DFT results

Q: What does HSE06 give for the (100) face of ZrFeNiSi2 [I-4m2] (3.7 Å thick) (remark: doubtful: it includes the strain energy of another functional's geometry)?
A: The specific surface energy is 2.40 J m-2.

Q: What does SevenNet-0+D3(BJ) (machine-learned potential) give for the (010) face of InAl2B2As5 [Cm] (3.8 Å thick)?
A: The specific surface energy is 0.63 J m-2.

Q: What does r2SCAN give for the (100) surface of Mg2Ag2In [P4/mbm] (3.8 Å film)?
A: The specific surface energy is 0.86 J m-2.

Task: estimate the HSE12s result for the (11-20) face of KCuTe [P6_3/mmc] (8.8 Å thick) (remark: doubtful: it includes the strain energy of another functional's geometry).
Answer: specific surface energy 0.34 J m-2

Task: estimate the HSE06 result for the (101) face of MgSc4Ag5 [P4/mmm] (9.8 Å thick) (remark: doubtful: it includes the strain energy of another functional's geometry).
Answer: specific surface energy 1.36 J m-2

Q: What does MACE-MPA-0 (machine-learned potential) give for the (110) face of V2Ru2Ga [Cmcm] (11.9 Å thick)?
A: The specific surface energy is 2.45 J m-2.

Q: What does GAM give for the (0001) surface of YLuO3 [R-3] (9.9 Å film) (remark: doubtful: it includes the strain energy of another functional's geometry)?
A: The specific surface energy is 1.34 J m-2.

Q: What does HISS give for the (100) face of Rh3In [I4/mmm] (3.9 Å thick) (remark: doubtful: it includes the strain energy of another functional's geometry)?
A: The specific surface energy is 2.05 J m-2.

Q: What does HSE06 give for the (110) face of RbAlO2 (rubidium aluminate) [I-42d] (11.9 Å thick)?
A: The specific surface energy is 1.17 J m-2.

Q: What does HSE06 give for the (100) face of CaCo2SiP [I4mm] (3.8 Å thick) (remark: doubtful: it includes the strain energy of another functional's geometry)?
A: The specific surface energy is 1.77 J m-2.

Task: estimate the WC result for the (10-11) face of Mg4Au2Sn [R-3m] (11.9 Å thick) (remark: doubtful: it includes the strain energy of another functional's geometry).
Answer: specific surface energy 0.98 J m-2

Q: What does PBEsol give for the (110) face of RuIr5 [P4/mmm] (3.8 Å thick)?
A: The specific surface energy is 3.36 J m-2.

Task: estimate the r2SCAN+D3(BJ)-ATM result for the (010) face of Ba5Bi2O2 [C2/m] (11.1 Å thick).
Answer: specific surface energy 0.54 J m-2

Task: estimate the HSE06 result for the (100) face of CaCuAl [Pnma] (10.5 Å thick) (remark: doubtful: it includes the strain energy of another functional's geometry).
Answer: specific surface energy 1.05 J m-2

Q: What does r2SCAN give for the (110) face of RhAsS [P2_13] (12.2 Å thick)?
A: The specific surface energy is 1.67 J m-2.

Task: estimate the HSE06 result for the (100) surface of In3AsS2 [Immm] (7.9 Å film) (remark: doubtful: it includes the strain energy of another functional's geometry).
Answer: specific surface energy 0.31 J m-2

Task: estimate the r2SCAN+SOC result for the (11-20) face of BaPdAs [P-6m2] (6.5 Å thick).
Answer: specific surface energy 0.87 J m-2

Q: What does vdW-DF-C09 give for the (10-11) face of AuAg4 [R-3m] (4.9 Å thick) (remark: doubtful: it includes the strain energy of another functional's geometry)?
A: The specific surface energy is 1.49 J m-2.

Q: What does r2SCAN give for the (100) surface of PdTe5 [P2/m] (10.2 Å film)?
A: The specific surface energy is 0.27 J m-2.

Task: estimate the r2SCAN result for the (10-10) face of Nb2Mn3Al [P6_3/mmc] (8.3 Å thick) (remark: doubtful: it includes the strain energy of another functional's geometry).
Answer: specific surface energy 2.65 J m-2

Q: What does PBEsol give for the (100) surface of PuMn2Si2 [I4/mmm] (7.6 Å film)?
A: The specific surface energy is 2.26 J m-2.

Task: estimate the r2SCAN result for the (100) face of FeTi2Si2 [P4/mbm] (9.0 Å thick) (remark: doubtful).
Answer: specific surface energy 2.42 J m-2

Task: estimate the HSE06 result for the (001) face of Pt8Sn [I4/mmm] (4.0 Å thick) (remark: doubtful: it includes the strain energy of another functional's geometry).
Answer: specific surface energy 1.86 J m-2

Q: What does r2SCAN give for the (10-10) surface of AuBi [P63/mmc] (7.9 Å film)?
A: The specific surface energy is 0.39 J m-2.

Task: estimate the LDA result for the (001) face of CoSb2-type iridium dinitride (9.3 Å thick) (remark: doubtful: it includes the strain energy of another functional's geometry).
Answer: specific surface energy 1.80 J m-2

Q: What does PET-OMat-S (machine-learned potential) give for the (110) face of TaW [Fd-3m] (4.5 Å thick)?
A: The specific surface energy is 2.59 J m-2.

Task: estimate the r2SCAN result for the (10-10) face of Mn2Ge [P6_3/mmc] (3.6 Å thick) (remark: doubtful: it includes the strain energy of another functional's geometry).
Answer: specific surface energy 1.20 J m-2

Task: estimate the PBEsol result for the (110) surface of GaTaO4 [C2/m] (3.6 Å film).
Answer: specific surface energy 0.72 J m-2

Task: estimate the r2SCAN result for the (010) face of Ba2GeO2S2 [P2_1/m] (9.2 Å thick).
Answer: specific surface energy 0.51 J m-2

Task: estimate the r2SCAN result for the (11-20) face of Pt2NiCuAl6 [P3m1] (4.1 Å thick).
Answer: specific surface energy 1.57 J m-2

Q: What does PBEsol give for the (110) face of MgAg8Sn2 [C2/m] (11.8 Å thick)?
A: The specific surface energy is 1.06 J m-2.

Task: estimate the HSE06 result for the (010) face of Ga3Al2NP4 [Cm] (5.6 Å thick).
Answer: specific surface energy 0.92 J m-2